First-principles data

- bare Si(100) in the p(2×2) buckled-dimer reconstruction, C atom (bonded to 3 H and Al, and to Si of the surface) of intact adsorbed AlHMe2, coverage 0.85 per nm²: PBEsol ΔSCF on r²SCAN+rVV10 geometries (remark: its lab check passed, but had no case like this; at best metastable, as a reacted form is lower) C 1s core-level binding energy (CLBE, from the surface's pre-adsorption vacuum level, aligned to one measured peak) 290.20 eV
- bare Ir(111), C atom (bonded to H and 2 C, and to Ir of the surface; one of 2 alike) of intact adsorbed pyrrole, coverage 0.98 per nm²: r²SCAN ΔSCF on r²SCAN+rVV10 geometries (remark: its lab check passed, but had no case like this) Fermi-referenced C 1s XPS binding energy calibrated to a single measured peak 284.55 eV
- bare RuAl(110), C atom (bonded to 3 H and N; one of 6 alike) of intact adsorbed Sn(NMe2)4, coverage 1.00 per nm²: r²SCAN ΔSCF on r²SCAN+rVV10 geometries (remark: its lab check passed, but had no case like this; partly dissociated, with a bond stretched by over 18%; at best metastable, as a reacted form is lower) Fermi-referenced C 1s XPS binding energy calibrated to a single measured peak 285.08 eV
- bare Ru(0001) slab, C atom (bonded to O, and to Ru of the surface) of intact adsorbed CO, coverage 0.99 per nm²: r²SCAN ΔSCF on r²SCAN+rVV10 geometries Fermi-referenced C 1s XPS binding energy calibrated to a single measured peak 285.58 eV
- (101)-oriented α-cristobalite SiO2 with a single-silanol surface concentration of 4.9 × 10¹⁴ cm⁻², C atom (in C4H9AlO; bonded to 3 H and C; one of 2 alike) of the adsorbed product of the step O-AlMe(OiPr)* + H → O-AlMe(OCMe2)* + H2 (earlier: AlMe2(OiPr) monomer binds at O-H and loses Me as CH4), coverage 0.61 per nm²: HSE06 ΔSCF on r²SCAN+rVV10 geometries (remark: its lab check passed, but had no case like this; the product may have lower forms) C 1s core-level binding energy (CLBE, from the surface's pre-adsorption vacuum level, aligned to one measured peak) 289.98 eV
- gaseous bis(1-dimethylamino-2-methyl-2-propoxo)nickel (Ni(dmamp)2), C atom (bonded to 2 H, N and C; one of 2 alike), isolated molecule: HSE06 ΔSCF on r²SCAN+rVV10 geometries (remark: its lab check passed, but lacked some of these elements) C 1s photoelectron peak position on a vacuum-referenced binding-energy scale calibrated with one experimental line 290.80 eV, XPS chemical shift of C 1s vs. C bonded to 4 H in CH4(g) -0.04 eV
- clean (100) surface of MgO, C atom (bonded to O and W; one of 5 alike) of intact adsorbed W(CO)6, coverage 0.71 per nm²: HSE06 ΔSCF on r²SCAN+rVV10 geometries (remark: its lab check passed, but had no case like this) C 1s core-level binding energy (CLBE, from the surface's pre-adsorption vacuum level, aligned to one measured peak) 291.36 eV
- clean (0001) face of Al2O3 in the alpha phase, C atom (bonded to 3 H and Ga; C-Ga 1.98 Å) of intact adsorbed GaMe3, coverage 0.73 per nm²: HSE06 ΔSCF on r²SCAN+rVV10 geometries (remark: its lab check passed, but had no case like this; at best metastable, as a reacted form is lower) C 1s core-level binding energy (CLBE, from the surface's pre-adsorption vacuum level, aligned to one measured peak) 289.14 eV